Calculated properties

According to hybrid DFT (HSE06), CaPZn (001) (C2/m, #12) (6.3 Å thick film) has a surface energy σ of 0.5 J/m^2.